We ran PET-OMat-S (machine-learned potential) on Ba2CaMgN8 (C2, #5) and found that its heat of formation is -0.37 eV/atom.

We ran LDA on Hg2Ge2P3Sb (C2) and found that its heat of formation is 0.04 eV/atom.

We ran MACE-MPA-0 (machine-learned potential) on LiGaS2 (I-42d, #122) and found that its heat of formation is -1.04 eV/atom.

We ran r2SCAN on LiAg2BiCl6 (R3) and found that its heat of formation is -1.12 eV/atom.

When TaNb2C3 (P-62c, #190) is calculated with r2SCAN, the heat of formation is -0.22 eV/atom.

We ran r2SCAN+rVV10 on CsScMnCl6 (P312, #149) and found that its heat of formation is -2.23 eV/atom.

We ran r2SCAN on Lu2Ni2Ga (Immm, #71) and found that its heat of formation is -0.61 eV/atom.

When ordered In0.2Ga0.6Al0.2As (R3m, #160) is calculated with r2SCAN+D3(BJ)+SOC, the heat of formation is -0.44 eV/atom.

When Ba3Sr3SSe3Te2 (Cm, #8) is calculated with r2SCAN+SOC, the heat of formation is -2.26 eV/atom.

We ran GAM on HfZr2MoN4 (Pmmm, #47) and found that its heat of formation is -0.66 eV/atom.

When PbSi4GeC4 (Cm, #8) is calculated with HSE06, the heat of formation is 0.35 eV/atom.

When YLa2Ga3 (P4/mmm, #123) is calculated with PBEsol, the heat of formation is -0.60 eV/atom.